Within DFT (r2SCAN), NbPd6Ga (P4/mmm) is found to have a σ_abs/V for a small spherical nanoparticle in water at λ = 400–700 nm of 9.2 μm²/μm³ and a σ_abs/V for a small spherical nanoparticle in water at λ = 700–1350 nm of 2.7 μm²/μm³.
Within r2SCAN+rVV10, Ca2BiS (R-3m) is found to have a σ_abs/V for a small spherical nanoparticle in water at λ = 400–700 nm of 26 μm²/μm³ and a σ_abs/V for a small spherical nanoparticle in water at λ = 700–1350 nm of 9.3 μm²/μm³.
Hf3Ru2Pt (P4/mmm) was studied in DFT (r2SCAN), where its σ_abs/V for a small spherical nanoparticle in water at λ = 400–700 nm equals 15 μm²/μm³ and its σ_abs/V for a small spherical nanoparticle in water at λ = 700–1350 nm equals 5.9 μm²/μm³.
Sr2IrIn6 (P-3m1) was studied in DFT (r2SCAN), where its σ_abs/V for a small spherical nanoparticle in water at λ = 400–700 nm equals 18 μm²/μm³ and its σ_abs/V for a small spherical nanoparticle in water at λ = 700–1350 nm equals 3.9 μm²/μm³.
VWMo (I4mm) was studied in DFT (r2SCAN), where its σ_abs/V for a small spherical nanoparticle in water at λ = 400–700 nm equals 10 μm²/μm³ and its σ_abs/V for a small spherical nanoparticle in water at λ = 700–1350 nm equals 4.0 μm²/μm³.
MoAl5 (P6_322) was studied in DFT (r2SCAN), where its σ_abs/V for a small spherical nanoparticle in water at λ = 400–700 nm equals 6.7 μm²/μm³ and its σ_abs/V for a small spherical nanoparticle in water at λ = 700–1350 nm equals 2.7 μm²/μm³.
Within DFT (r2SCAN), LaAu4Al (Cmmm) is found to have a σ_abs/V for a small spherical nanoparticle in water at λ = 400–700 nm of 29 μm²/μm³ and a σ_abs/V for a small spherical nanoparticle in water at λ = 700–1350 nm of 4.3 μm²/μm³.
Er3Os (Pnma) was studied in DFT (r2SCAN), where its σ_abs/V for a small spherical nanoparticle in water at λ = 400–700 nm equals 14 μm²/μm³ and its σ_abs/V for a small spherical nanoparticle in water at λ = 700–1350 nm equals 5.9 μm²/μm³.
Mg2Pt9Au (P4/mmm) was studied in DFT (r2SCAN), where its σ_abs/V for a small spherical nanoparticle in water at λ = 400–700 nm equals 16 μm²/μm³ and its σ_abs/V for a small spherical nanoparticle in water at λ = 700–1350 nm equals 2.9 μm²/μm³.
Ag2Au4Zn5 (P2/m) was studied in DFT (r2SCAN), where its σ_abs/V for a small spherical nanoparticle in water at λ = 400–700 nm equals 17 μm²/μm³ and its σ_abs/V for a small spherical nanoparticle in water at λ = 700–1350 nm equals 2.5 μm²/μm³.
Within DFT (r2SCAN), TbMn6Sn6 (P6/mmm) is found to have a σ_abs/V for a small spherical nanoparticle in water at λ = 400–700 nm of 18 μm²/μm³ and a σ_abs/V for a small spherical nanoparticle in water at λ = 700–1350 nm of 4.9 μm²/μm³.
ErCuSi (P6_3/mmc) was studied in DFT (r2SCAN), where its σ_abs/V for a small spherical nanoparticle in water at λ = 400–700 nm equals 23 μm²/μm³ and its σ_abs/V for a small spherical nanoparticle in water at λ = 700–1350 nm equals 4.2 μm²/μm³.
Y3Pd20P6 (Fm-3m) was studied in DFT (r2SCAN), where its σ_abs/V for a small spherical nanoparticle in water at λ = 400–700 nm equals 19 μm²/μm³ and its σ_abs/V for a small spherical nanoparticle in water at λ = 700–1350 nm equals 6.0 μm²/μm³.
BaPdZnGa2 (I-4m2) was studied in DFT (r2SCAN), where its σ_abs/V for a small spherical nanoparticle in water at λ = 400–700 nm equals 24 μm²/μm³ and its σ_abs/V for a small spherical nanoparticle in water at λ = 700–1350 nm equals 5.3 μm²/μm³.
Within DFT (r2SCAN), Mg3Rh2Ag3 (P-62m) is found to have a σ_abs/V for a small spherical nanoparticle in water at λ = 400–700 nm of 20 μm²/μm³ and a σ_abs/V for a small spherical nanoparticle in water at λ = 700–1350 nm of 4.9 μm²/μm³.
LaScGe3 (P6_3/mmc) was studied in DFT (r2SCAN), where its σ_abs/V for a small spherical nanoparticle in water at λ = 400–700 nm equals 13 μm²/μm³ and its σ_abs/V for a small spherical nanoparticle in water at λ = 700–1350 nm equals 4.9 μm²/μm³.
Tb4RhIn (F-43m) was studied in DFT (r2SCAN), where its σ_abs/V for a small spherical nanoparticle in water at λ = 400–700 nm equals 15 μm²/μm³ and its σ_abs/V for a small spherical nanoparticle in water at λ = 700–1350 nm equals 5.9 μm²/μm³.
Within DFT (r2SCAN), Y2Sc2Sn2N (I4/mmm) is found to have a σ_abs/V for a small spherical nanoparticle in water at λ = 400–700 nm of 18 μm²/μm³ and a σ_abs/V for a small spherical nanoparticle in water at λ = 700–1350 nm of 5.2 μm²/μm³.
RuPt2Sn4 (R-3m) was studied in DFT (r2SCAN), where its σ_abs/V for a small spherical nanoparticle in water at λ = 400–700 nm equals 13 μm²/μm³ and its σ_abs/V for a small spherical nanoparticle in water at λ = 700–1350 nm equals 5.9 μm²/μm³.
Ni3GaGe3 (R-3) was studied in DFT (r2SCAN), where its σ_abs/V for a small spherical nanoparticle in water at λ = 400–700 nm equals 15 μm²/μm³ and its σ_abs/V for a small spherical nanoparticle in water at λ = 700–1350 nm equals 5.2 μm²/μm³.
Within DFT (r2SCAN), Sc3Rh2Ir (P-3m1) is found to have a σ_abs/V for a small spherical nanoparticle in water at λ = 400–700 nm of 23 μm²/μm³ and a σ_abs/V for a small spherical nanoparticle in water at λ = 700–1350 nm of 4.7 μm²/μm³.
Zr6In2N (Fm-3m) was studied in DFT (r2SCAN), where its σ_abs/V for a small spherical nanoparticle in water at λ = 400–700 nm equals 13 μm²/μm³ and its σ_abs/V for a small spherical nanoparticle in water at λ = 700–1350 nm equals 6.7 μm²/μm³.
Within DFT (r2SCAN), SrCa2Pd2 (P4/mbm) is found to have a σ_abs/V for a small spherical nanoparticle in water at λ = 400–700 nm of 32 μm²/μm³ and a σ_abs/V for a small spherical nanoparticle in water at λ = 700–1350 nm of 5.5 μm²/μm³.
Within DFT (r2SCAN), Pd6CuAl2 (P4_2/mnm) is found to have a σ_abs/V for a small spherical nanoparticle in water at λ = 400–700 nm of 21 μm²/μm³ and a σ_abs/V for a small spherical nanoparticle in water at λ = 700–1350 nm of 5.1 μm²/μm³.
Within DFT (r2SCAN), YFeCoB2 (I-4m2) is found to have a σ_abs/V for a small spherical nanoparticle in water at λ = 400–700 nm of 18 μm²/μm³ and a σ_abs/V for a small spherical nanoparticle in water at λ = 700–1350 nm of 7.1 μm²/μm³.
Within DFT (r2SCAN), ZnGa4Al15 (P4/mmm) is found to have a σ_abs/V for a small spherical nanoparticle in water at λ = 400–700 nm of 2.4 μm²/μm³ and a σ_abs/V for a small spherical nanoparticle in water at λ = 700–1350 nm of 1.0 μm²/μm³.
ThPtAl4Ge2 (R-3m) was studied in DFT (r2SCAN), where its σ_abs/V for a small spherical nanoparticle in water at λ = 400–700 nm equals 13 μm²/μm³ and its σ_abs/V for a small spherical nanoparticle in water at λ = 700–1350 nm equals 5.2 μm²/μm³.
Within DFT (r2SCAN), Sr2Pd3SnGe4 (P-4m2) is found to have a σ_abs/V for a small spherical nanoparticle in water at λ = 400–700 nm of 22 μm²/μm³ and a σ_abs/V for a small spherical nanoparticle in water at λ = 700–1350 nm of 6.6 μm²/μm³.
LaTh3Bi4 (Cmmm) was studied in r2SCAN+rVV10, where its σ_abs/V for a small spherical nanoparticle in water at λ = 400–700 nm equals 8.5 μm²/μm³ and its σ_abs/V for a small spherical nanoparticle in water at λ = 700–1350 nm equals 12 μm²/μm³.
La2Ir3AuGa4 (P-4m2) was studied in DFT (r2SCAN), where its σ_abs/V for a small spherical nanoparticle in water at λ = 400–700 nm equals 17 μm²/μm³ and its σ_abs/V for a small spherical nanoparticle in water at λ = 700–1350 nm equals 5.6 μm²/μm³.
Y5Ge2B8 (P4/mbm) was studied in DFT (r2SCAN), where its σ_abs/V for a small spherical nanoparticle in water at λ = 400–700 nm equals 16 μm²/μm³ and its σ_abs/V for a small spherical nanoparticle in water at λ = 700–1350 nm equals 6.8 μm²/μm³.
La2MgNi (P4/mmm) was studied in DFT (r2SCAN), where its σ_abs/V for a small spherical nanoparticle in water at λ = 400–700 nm equals 19 μm²/μm³ and its σ_abs/V for a small spherical nanoparticle in water at λ = 700–1350 nm equals 6.0 μm²/μm³.